DFT results

A freestanding sheet of CuBr (in the CuI lattice) was studied in HSE06, where its ionization energy equals 6.38 eV.

Al₂Ni (#139) ((001)-plane biaxial strain: +0.5%) was studied in PBEsol, where its lattice constant a equals 3.158 Å, its lattice constant c equals 7.940 Å, its density equals 4.724 g/cm³, its mean distance to the nearest neighbour equals 2.527 Å, its shortest distance from Al to its first shell of neighbours equals 2.510 Å and its longest distance from Al to its first shell of neighbours equals 2.715 Å.